DFT results

Q: What does r²SCAN give for Hf8N5 (space group P-4m2)?
A: The energy of formation is -1.5 eV per atom.

Task: estimate the r²SCAN result for Li3Sc5Ga3H5 (space group Imm2).
Answer: energy of formation -0.6 eV per atom

Q: What does r²SCAN give for BaMn4N3 (space group P4/mmm, tetragonal)?
A: The volume is 13 Å³ per atom.

Task: estimate the GGA-PBEsol result for Ca6La4Fe4Nb4As3PN12S2 (space group Amm2, orthorhombic).
Answer: net moment 0.0 μB per atom

Q: What does r²SCAN give for Mn2Co3Ga (space group P63/mmc, hexagonal)?
A: The energy of formation is -0.2 eV per atom.

Q: What does r2SCAN, by a search for non-collinear orders give for hexagonal yttrium manganite (space group P63cm, hexagonal)?
A: The net moment with spins free to turn is 0.00 μB per formula unit.

Task: estimate the r²SCAN result for FeCo2Pd (space group P4/mmm).
Answer: largest atomic moment 2.99 μB, magnetisation 1.65 T, size of the spin polarisation at Fermi level 60 % and lead of parallel spins over the best other order 32 meV per magnetic atom

Q: What does HSE06+D3 give for Cu2ZnMn3O8 (space group P4332, cubic)?
A: The calculated least direct gap is 1.28 eV and the density is 5.76 g/cm³.

Q: What does r2SCAN+rVV10 give for the Ca3Bi2O (130) surface (space group Cmcm, orthorhombic)?
A: The work function is 3.8 eV.

Task: estimate the r²SCAN result for BaV3NS4 (space group C2/m, monoclinic).
Answer: net moment 0.0 μB per atom

Task: estimate the r2SCAN+DMFT at 600 K with a fixed double counting, paramagnetic result for CoRu3 (space group P-3m1) (double counting: fixed, bands: r2scan, kelvin: 600).
Answer: paramagnet's gap by DMFT 0.0 eV and paramagnet's largest lasting local moment along one axis by DMFT 0.80 μB

Measurements on Sb2O5 (C2/c) find a density of 6.7 g/cm³. Measurements on Sb2O5 (phase not stated) find a band gap of 3.0 eV (anodic passive film on the metal).
Q: What does r2SCANh give for Sb2O5 (antimony(V) oxide) (space group C2/c, monoclinic)?
A: The calculated least direct gap is 2.34 eV, the calculated band gap with spin-orbit coupling is 2.32 eV, the density is 6.74 g/cm³ and the energy above competing phases is -129 meV/atom.

Task: estimate the r2SCAN+U result for WMoO6 (space group P21/c).
Answer: energy of formation -2.0 eV per atom

Experiment gives ScVO4 (I41/amd) a density of 3600 kg/m³.
Task: estimate the r²SCAN result for ScVO4 (scandium vanadate) (space group P2/c, monoclinic).
Answer: density 4.34 g/cm³, energy above competing phases 57 meV/atom and cohesive energy 6.43 eV/atom

Q: What does r²SCAN give for Na2HgSiO4 (space group Pc)?
A: The density is 5.04 g/cm³, the energy above competing phases is 42 meV/atom and the cohesive energy is 4.30 eV/atom.

Q: What does r2SCAN+rVV10 give for CrFe3As3 (space group C2/m, monoclinic)?
A: The energy of formation is -0.1 eV per atom.

Q: What does r2SCAN+U+rVV10 give for PbMnO3 (lead manganite) (space group R-3c, rhombohedral)?
A: The volume is 11 Å³ per atom.

Task: estimate the r2SCAN+rVV10 result for Pd2SnRuTe6 (space group Pm, monoclinic).
Answer: energy of formation -0.3 eV per atom

Task: estimate the r²SCAN result for MnPd4 (space group I4/m).
Answer: energy of formation -0.3 eV per atom

Q: What does r²SCAN give for Mn2CoAl3 (space group C2/m, monoclinic)?
A: The energy of formation is -0.3 eV per atom.

Task: estimate the r²SCAN result for Ni2GaAl3O8 (space group C2221, orthorhombic).
Answer: net moment 0.0 μB per atom

Task: estimate the a test of r2SCAN+U's magnetic order (no splitting calculated) result for Ge2VO6 (space group C2/c) (remark: not an altermagnet).
Answer: mean altermagnetic splitting in HSE06 0.000 eV

Q: What does r²SCAN give for CaTi2VN4 (space group P2/c, monoclinic)?
A: The net moment is 0.0 μB per atom.

Q: What does r2SCAN+DMFT at 600 K, paramagnetic give for NaLaV2O6 (space group Fm-3m, cubic) (double counting: following, bands: r2scan, kelvin: 600)?
A: The paramagnet's gap by DMFT is 0.0 eV, the paramagnet's largest lasting local moment along one axis by DMFT is 0.30 μB and the largest instantaneous local moment along one axis by DMFT is 1.55 μB.

Q: What does r²SCAN give for SrCu3O3 (space group Cmmm, orthorhombic)?
A: The largest atomic moment is 0.51 μB, the magnetisation is 0.00 T, the size of the spin polarisation at Fermi level is 0.00 % and the lead of parallel spins over the best other order is -93 meV per magnetic atom.

Q: What does HSE06 with spin-orbit coupling give for TlAgSn2Te2 (space group P3m1, trigonal)?
A: The excess of the least direct gap over the band gap by HSE06 with spin-orbit coupling is 0.09 eV, the narrowing of HSE06's band gap by spin-orbit coupling is -0.19 eV and the band gap by HSE06 without spin-orbit coupling is 0.00 eV.

Q: What does r²SCAN give for the LiCa4AuSi2 (211) surface (space group I4/mcm, tetragonal)?
A: The surface energy is 0.6 J/m².

Task: estimate the r²SCAN result for NbPdZn2 (space group P4/nmm, tetragonal).
Answer: calculated band gap 0.0 eV

Task: estimate the r²SCAN result for Ba2MgMn2Zn5Ge2As2 (space group I4/mmm).
Answer: largest atomic moment 3.93 μB, magnetisation 0.00 T, size of the spin polarisation at Fermi level 0.00 % and lead of parallel spins over the best other order -413 meV per magnetic atom

Q: What does r²SCAN give for the (101) surface of Cu2GeTeSe2 (space group Imm2)?
A: The surface energy is 0.3 J/m².

Q: What does r²SCAN give for Sr4O2(SO4)S (space group P1, triclinic)?
A: The calculated least direct gap is 2.96 eV.

Q: What does r2SCAN+rVV10 give for AgCuGeSe3 (space group Cc, monoclinic) (no spin)?
A: The volume is 23 Å³ per atom.